{"formula": "HgZnS2", "sg": "P3m1", "case": "+3% uniaxial strain along [11-20]", "xc": "SevenNet-l3i5 (machine-learned potential)", "strain-induced change in total energy [meV atom⁻¹]": 2.996, "uniaxial stress σ (positive in tension) [GPa]": 1.359}
{"formula": "LiSrGaP2", "sg": "I-4m2, No. 119", "case": "-2% uniaxial strain along [110]", "xc": "SevenNet-l3i5 (machine-learned potential)", "strain-induced change in total energy [meV atom⁻¹]": 1.414, "uniaxial stress σ (positive in tension) [GPa]": -1.146}
{"formula": "Si2CGe", "sg": "P3m1", "case": "+3% biaxial strain in the (0001) plane", "xc": "PBE", "remark": "doubtful", "strain-induced change in total energy [meV atom⁻¹]": 18.45}
{"formula": "SiGe3", "sg": "P-6m2, No. 187", "case": "+2% uniaxial strain along [1-100], other dimensions held", "xc": "AM05", "strain-induced change in total energy [meV atom⁻¹]": 4.029, "uniaxial stress σ (positive in tension) [GPa]": 2.873}
{"formula": "Cd3HgS2Se2", "sg": "Pmm2", "case": "+1.5% biaxial strain in the (100) plane, other dimensions held", "xc": "Stillinger-Weber (force field)", "strain-induced change in total energy [meV atom⁻¹]": 5.134, "avg. in-plane stress (+ = tension) [GPa]": 2.010}
{"formula": "Ge2Si", "sg": "Imma, No. 74", "case": "+2.25% shear strain between [001] and [100]", "xc": "Tersoff (force field)", "strain-induced change in total energy [meV atom⁻¹]": 2.338, "shear stress [GPa]": 1.531}
{"formula": "Mn6AgZnN2", "sg": "P4/mmm", "case": "+2.4% uniaxial strain along [100], other dimensions held", "xc": "MACE-MPA-0 (machine-learned potential)", "strain-induced change in total energy [meV atom⁻¹]": 4.095, "uniaxial stress σ (positive in tension) [GPa]": 4.476}
{"formula": "In2GaAlP4", "sg": "P-4m2, No. 115", "case": "+1% biaxial strain in the (001) plane, other dimensions held", "xc": "GFN1-xTB (tight binding)", "strain-induced change in total energy [meV atom⁻¹]": 2.300, "avg. in-plane stress (+ = tension) [GPa]": 1.508}
{"formula": "In3Ga3Al2As8", "sg": "P3m1", "case": "-1.2% biaxial strain in the (0001) plane", "xc": "GFN1-xTB (tight binding)", "strain-induced change in total energy [meV atom⁻¹]": 2.474, "avg. in-plane stress (+ = tension) [GPa]": -1.393}
{"formula": "CoNi4Si10", "sg": "Immm", "case": "+2.4% biaxial strain in the (001) plane, other dimensions held", "xc": "PET-OMat-S (machine-learned potential)", "strain-induced change in total energy [meV atom⁻¹]": 14.99, "avg. in-plane stress (+ = tension) [GPa]": 7.349}
{"formula": "LaPb2NbO6", "sg": "Amm2", "case": "+1.5% biaxial strain in the (001) plane", "xc": "PBE", "strain-induced change in total energy [meV atom⁻¹]": 2.714, "avg. in-plane stress (+ = tension) [GPa]": 1.626}
{"formula": "In4Ga3As7", "sg": "R3m", "case": "-3% biaxial strain in the (0001) plane, other dimensions held", "xc": "PBEsol", "strain-induced change in total energy [meV atom⁻¹]": 22.11, "avg. in-plane stress (+ = tension) [GPa]": -4.913}
{"formula": "HfZrSi2O8", "sg": "I-4", "case": "-2% uniaxial strain along [001]", "xc": "PET-MAD-S 1.6 (machine-learned potential)", "strain-induced change in total energy [meV atom⁻¹]": 3.496, "uniaxial stress σ (positive in tension) [GPa]": -5.876}
{"formula": "CdZn6Se3Te4", "sg": "R3m", "case": "+2% biaxial strain in the (0001) plane", "xc": "PET-MAD-S 1.6 (machine-learned potential)", "strain-induced change in total energy [meV atom⁻¹]": 6.482, "avg. in-plane stress (+ = tension) [GPa]": 1.882}
{"formula": "RuCo3Si4", "sg": "R3, No. 146", "case": "+1.5% biaxial strain in the (10-10) plane", "xc": "MACE-MPA-0 (machine-learned potential)", "strain-induced change in total energy [meV atom⁻¹]": 6.602, "avg. in-plane stress (+ = tension) [GPa]": 6.003}
{"formula": "WCrO4", "sg": "P-421m, No. 113", "case": "-1.5% biaxial strain in the (110) plane", "xc": "PET-OMat-S (machine-learned potential)", "remark": "doubtful: it relaxed to a cell whose proportions differ from the given one's by over 8%", "strain-induced change in total energy [meV atom⁻¹]": 8.600, "avg. in-plane stress (+ = tension) [GPa]": -8.459}
{"formula": "In3AlO6", "sg": "R3, No. 146", "case": "+2.4% biaxial strain in the (10-10) plane", "xc": "MACE-MPA-0 (machine-learned potential)", "strain-induced change in total energy [meV atom⁻¹]": 11.01, "avg. in-plane stress (+ = tension) [GPa]": 6.022}
{"formula": "TaNbN2", "sg": "Pmm2", "case": "+3% shear strain between [100] and [001]", "xc": "MACE-MPA-0 (machine-learned potential)", "strain-induced change in total energy [meV atom⁻¹]": 3.936, "shear stress [GPa]": 3.842}
{"formula": "Ba3SrSn4O12", "sg": "Pmm2, No. 25", "case": "-1.2% uniaxial strain along [100]", "xc": "rigid-ion Morse (force field)", "remark": "doubtful", "strain-induced change in total energy [meV atom⁻¹]": 1.492, "uniaxial stress σ (positive in tension) [GPa]": -2.881}
{"formula": "Hf2MoCN2", "sg": "P3m1, No. 156", "case": "-1.5% biaxial strain in the (0001) plane, other dimensions held", "xc": "PET-OMat-S (machine-learned potential)", "strain-induced change in total energy [meV atom⁻¹]": 10.12, "avg. in-plane stress (+ = tension) [GPa]": -9.568}
{"formula": "NaCaAsO4", "sg": "Pnma, No. 62", "case": "+4.5% biaxial strain in the (001) plane", "xc": "PET-OMat-S (machine-learned potential)", "strain-induced change in total energy [meV atom⁻¹]": 19.53, "avg. in-plane stress (+ = tension) [GPa]": 4.455}
{"formula": "2H-WSe2", "sg": "P63/mmc, No. 194", "case": "-1.6% uniaxial strain along [1-100]", "xc": "MACE-MPA-0+D3(BJ) (machine-learned potential)", "strain-induced change in total energy [meV atom⁻¹]": 3.203, "uniaxial stress σ (positive in tension) [GPa]": -3.173}
{"formula": "MnFe2Ni9", "sg": "Cmmm, No. 65", "case": "+3% biaxial strain in the (100) plane, other dimensions held", "xc": "MEAM (force field)", "strain-induced change in total energy [meV atom⁻¹]": 24.50, "avg. in-plane stress (+ = tension) [GPa]": 10.76}
{"formula": "GeSi3", "sg": "Pmc21", "case": "+4.5% shear strain between [001] and [100]", "xc": "MS2", "strain-induced change in total energy [meV atom⁻¹]": 6.849, "shear stress [GPa]": 2.370}
{"formula": "SrMgF4", "sg": "Cmc21", "case": "+1% biaxial strain in the (001) plane", "xc": "PBE", "strain-induced change in total energy [meV atom⁻¹]": 0.575, "avg. in-plane stress (+ = tension) [GPa]": 0.989}
{"formula": "cubic VO", "case": "+3% biaxial strain in the (110) plane", "xc": "MACE-MPA-0 (machine-learned potential)", "strain-induced change in total energy [meV atom⁻¹]": 15.94, "avg. in-plane stress (+ = tension) [GPa]": 8.413}
{"formula": "Ba4HfZr3O12", "sg": "Im-3m, No. 229", "case": "-2% biaxial strain in the (001) plane", "xc": "PET-OMAD-S (machine-learned potential)", "strain-induced change in total energy [meV atom⁻¹]": 13.52, "avg. in-plane stress (+ = tension) [GPa]": -7.761}
{"formula": "hexagonal close-packed Ti", "case": "+3.6% shear strain between [0001] and [1-100]", "xc": "PET-MAD-S 1.6 (machine-learned potential)", "strain-induced change in total energy [meV atom⁻¹]": 1.699, "shear stress [GPa]": 0.881}
{"formula": "tetragonal ZrO2", "case": "+2% uniaxial strain along [100], other dimensions held", "xc": "rigid-ion Morse (force field)", "remark": "doubtful: this method may have relaxed the cell to another structure than the given one", "strain-induced change in total energy [meV atom⁻¹]": 6.613, "uniaxial stress σ (positive in tension) [GPa]": 9.378}
{"formula": "ZrTiO4", "sg": "P21, No. 4", "case": "-1.5% uniaxial strain along [010]", "xc": "LDA", "strain-induced change in total energy [meV atom⁻¹]": 2.151, "uniaxial stress σ (positive in tension) [GPa]": -4.324}
{"formula": "Ba3ZrTi2O9", "sg": "P4/mmm, No. 123", "case": "+3% shear strain between [110] and [001]", "xc": "r2SCAN", "strain-induced change in total energy [meV atom⁻¹]": 4.272, "shear stress [GPa]": 3.384}
{"formula": "TaSnS4", "case": "sheet, -0.75% uniaxial strain in its plane, at right angles to a shortest lattice vector", "xc": "CHGNet 0.3.0 (machine-learned potential)", "strain-induced change in total energy [meV atom⁻¹]": 0.248, "uniaxial stress (tension positive) [N/m]": -0.252}